DFT results

## bond scission of adsorbed CH3CHOH that gives CH2CHOH* and H* on molybdenum (110)
r2SCAN+rVV10//rev-vdW-DF2 results
remark: the same calculation in rev-vdW-DF2 missed its lab check
Ea from the adsorbed reactant: 0.37 eV

## CH2CHCCH* dissociation to CHCHCCH* and H* on NiSi(010) with mixed Ni/Si termination (indexed with b < a < c)
RPBE//rev-vdW-DF2 results
Ea from the adsorbed reactant: 0.99 eV
Ea,app (from the gas-phase reactant): -1.28 eV